Calculated properties

Compound; Space group; Case; Functional; Result
body-centered cubic rubidium; -; +0.8% biaxial strain parallel to (001); PBE+SOC; "resistivity–mean free path product in the basal plane 22.37 10⁻¹⁶ Ω m²; c-axis resistivity–mean free path product 22.52 10⁻¹⁶ Ω m²; E_strain 0.138 meV atom⁻¹; average of the two in-plane principal stresses (tension taken as positive) 0.055 GPa"
TaVC2; P-6m2; -; r²SCAN; "resistivity–mean free path product in the basal plane 11.35 10⁻¹⁶ Ω m²; c-axis resistivity–mean free path product 5.853 10⁻¹⁶ Ω m²"
B2 rhodium aluminide; -; -1% axial strain in the [111] direction; r²SCAN; "resistivity–mean free path product in the basal plane 17.08 10⁻¹⁶ Ω m²; c-axis resistivity–mean free path product 17.54 10⁻¹⁶ Ω m²; E_strain 1.332 meV atom⁻¹; uniaxial stress σ (positive in tension) -3.255 GPa"
TaWCSi; P3m1; -; r²SCAN; "resistivity–mean free path product in the basal plane 12.13 10⁻¹⁶ Ω m²; c-axis resistivity–mean free path product 11.84 10⁻¹⁶ Ω m²"
cubic niobium carbide; -; +1.6% (111) biaxial strain, out-of-plane dimension fixed; GGA-PBEsol; "resistivity–mean free path product in the basal plane 7.331 10⁻¹⁶ Ω m²; c-axis resistivity–mean free path product 7.099 10⁻¹⁶ Ω m²; E_strain 12.86 meV atom⁻¹; average of the two in-plane principal stresses (tension taken as positive) 11.25 GPa"
hexagonal close-packed magnesium; -; at p = 2 GPa; GGA-PBE; "resistivity–mean free path product in the basal plane 9.810 10⁻¹⁶ Ω m²; c-axis resistivity–mean free path product 9.072 10⁻¹⁶ Ω m²"
NbTa3; P4/mmm; on the lattice of NbMo3; GGA-PBEsol; "resistivity–mean free path product in the basal plane 3.888 10⁻¹⁶ Ω m²; c-axis resistivity–mean free path product 3.825 10⁻¹⁶ Ω m²"
AgIr; P-6m2; -; GGA-PBEsol; "resistivity–mean free path product in the basal plane 6.147 10⁻¹⁶ Ω m²; c-axis resistivity–mean free path product 13.31 10⁻¹⁶ Ω m²"
delta′-niobium nitride; -; +1% biaxial strain parallel to (0001); r²SCAN; "resistivity–mean free path product in the basal plane 27.26 10⁻¹⁶ Ω m²; c-axis resistivity–mean free path product 19.11 10⁻¹⁶ Ω m²; E_strain 4.961 meV atom⁻¹; average of the two in-plane principal stresses (tension taken as positive) 7.285 GPa"
alpha-zirconium; -; -; r²SCAN; "resistivity–mean free path product in the basal plane 16.61 10⁻¹⁶ Ω m²; c-axis resistivity–mean free path product 11.78 10⁻¹⁶ Ω m²"
hexagonal close-packed yttrium; -; +1.5% biaxial strain parallel to (0001); GGA-PBEsol; "resistivity–mean free path product in the basal plane 14.90 10⁻¹⁶ Ω m²; c-axis resistivity–mean free path product 6.168 10⁻¹⁶ Ω m²; E_strain 3.620 meV atom⁻¹; average of the two in-plane principal stresses (tension taken as positive) 1.266 GPa"
Hf2TaC3; P-3m1; -; GGA-PBEsol; "resistivity–mean free path product in the basal plane 13.36 10⁻¹⁶ Ω m²; c-axis resistivity–mean free path product 13.21 10⁻¹⁶ Ω m²; Voigt-Reuss-Hill Poisson ratio ν_VRH 0.196; longitudinal wave speed cL in a polycrystal 6.467 km s⁻¹; polycrystalline shear wave velocity 3.975 km s⁻¹; ΘD (elastic) 574.6 K"
L12 Pt3Sn; Pm-3m; +2% biaxial strain in the (001) plane, other dimensions held; GGA-PBEsol; "resistivity–mean free path product in the basal plane 37.87 10⁻¹⁶ Ω m²; c-axis resistivity–mean free path product 28.10 10⁻¹⁶ Ω m²; E_strain 18.65 meV atom⁻¹; average of the two in-plane principal stresses (tension taken as positive) 8.745 GPa"
kotulskite (PdTe); P63/mmc; +1.5% biaxial strain in the (0001) plane, other dimensions held; GGA-PBEsol; "resistivity–mean free path product in the basal plane 11.68 10⁻¹⁶ Ω m²; c-axis resistivity–mean free path product 6.865 10⁻¹⁶ Ω m²; E_strain 7.472 meV atom⁻¹; average of the two in-plane principal stresses (tension taken as positive) 3.676 GPa"
NbTiN2; P-6m2; with the lattice vectors of TiMoN2; GGA-PBEsol; "resistivity–mean free path product in the basal plane 9.751 10⁻¹⁶ Ω m²; c-axis resistivity–mean free path product 19.78 10⁻¹⁶ Ω m²"
β′-AgMg; -; +3% biaxial strain parallel to (001); GGA-PBEsol; "resistivity–mean free path product in the basal plane 9.176 10⁻¹⁶ Ω m²; c-axis resistivity–mean free path product 9.101 10⁻¹⁶ Ω m²; E_strain 7.407 meV atom⁻¹"